Computed values

Task: estimate the HSE result for KCuScCl6 [C2].
Answer: sizes of the largest moments within atomic spheres (Cu) 0.68 μB

Q: What does r²SCAN give for hexagonal Zr5Al3N [No. 193]?
A: The permittivity at 633 nm (ε1) is -1.3 and the permittivity at 633 nm (ε2) is 19.

Task: estimate the r²SCAN result for orthorhombic Co2Ni3Pt3 [No. 71].
Answer: net magnetic moment 0.93 μB/atom

Q: What does r²SCAN give for trigonal Sc3Rh4Ga2 [No. 164] (remark: metallic, and in good metals electrons carry most of the heat)?
A: The bulk over shear modulus is 2.21, the longitudinal sound speed is 5.30 km/s, the transverse sound speed is 2.82 km/s, the mean sound speed is 3.15 km/s, the Debye temperature is 375 K and the minimum lattice thermal conductivity is 0.97 W/(m K).

Q: What does r²SCAN give for tetragonal SrNiIrAs2 [No. 119]?
A: The electrons per atom (filled shells, As 4p) is 3.9 and the band centre from the Fermi level (filled shells, As 4p) is -4.36 eV.

Q: What does r²SCAN give for tetragonal HfCo2RuB [No. 123]?
A: The sizes of spin moments (with spin-orbit coupling, Co) is 0.91 μB.

Q: What does r²SCAN give for tetragonal CaLa3Ag4 [No. 123]?
A: The formation energy is -0.27 eV/atom.

Q: What does r²SCAN+rVV10 give for BaCaMnS3 [Cmcm]?
A: The distance to the next valence band of its spin is 0.00 eV.

Q: What does r²SCAN give for La(CN2)Br [P21/m]?
A: The mean Bader basin volume (La) is 19.5 Å³, the mean Bader basin volume (C) is 5.7 Å³, the mean Bader basin volume (N) is 15.4 Å³ and the mean Bader basin volume (Br) is 29.1 Å³.

Task: estimate the r²SCAN result for κ-Zr9Mo4O3.
Answer: shear modulus 72.1 GPa, Young's modulus 189 GPa, Poisson ratio 0.31, density 7.55 g/cm³, hydrostatic bulk modulus 164 GPa and universal anisotropy index 0.05

Q: What does r²SCAN give for Ba2Cu4Sb3As [P-4m2]?
A: The permittivity at 633 nm (ε1) is 6.5 and the permittivity at 633 nm (ε2) is 5.7.

Task: estimate the r²SCAN+rVV10 result for Rb6BaI8 [Fm-3m].
Answer: formation energy -1.76 eV/atom

Task: estimate the r²SCAN result for HfNiC [P-62m].
Answer: absorption of a small sphere in water (400 to 700 nm) 11 μm²/μm³ and absorption of a small sphere in water (700 to 1350 nm) 5.1 μm²/μm³

Q: What does r²SCAN give for tetragonal Ir2PtB2 [No. 139]?
A: The bulk modulus is 272 GPa.

Task: estimate the r²SCAN result for Sc2Cu5Zn12 [R-3m].
Answer: mean Bader charge (Sc) 1.57 e, mean Bader charge (Cu) -0.28 e and mean Bader charge (Zn) -0.14 e

Task: estimate the r²SCAN result for Ti10Sb6P [P-31m].
Answer: colour CIELAB (L*) 74, colour CIELAB (a*) 1, colour CIELAB (b*) 6 and colour CIELAB (C*) 6

Q: What does r²SCAN give for cubic Ag3AuIn8 [No. 221]?
A: The elastic constant (C11) is 76.7 GPa, the elastic constant (C12) is 47.7 GPa and the elastic constant (C44) is 23.3 GPa.

Task: estimate the r²SCAN+rVV10 result for monoclinic C9H8Br2O [No. 14].
Answer: distance to the next valence band 0.00 eV

Q: What does HSE give for BaY2PtO5 [P4/mbm]?
A: The computed least direct gap is 4.09 eV, the computed band gap with spin-orbit coupling is 3.83 eV and the computed least direct gap with spin-orbit coupling is 3.92 eV.

Task: estimate the r²SCAN result for monoclinic Ca2MgRuO6 [No. 14].
Answer: plasma frequency 0.99 eV, rms Fermi velocity 0.98 ×10⁵ m/s, resistivity times mean free path 55.8 ×10⁻¹⁶ Ω m², lowest plasma frequency 0.88 eV, highest plasma frequency 1.10 eV and resistivity times mean free path along best axis 48.0 ×10⁻¹⁶ Ω m²

Task: estimate the HSE result for CoPtCl6 [C2/c].
Answer: sizes of the largest moments within atomic spheres (Co) 2.68 μB

Q: What does r²SCAN give for Ca2Sn3 [P4/mbm]?
A: The states at Fermi level with spin-orbit coupling is 0.42 per eV per atom.

Task: estimate the r²SCAN+U result for monoclinic YCoB5O10 [No. 14].
Answer: energy above hull 0.0 meV/atom and density 3.96 g/cm³

Task: estimate the r²SCAN result for rhombohedral AgIn(SeO4)2 [No. 148].
Answer: elastic constant (C15) -0.4 GPa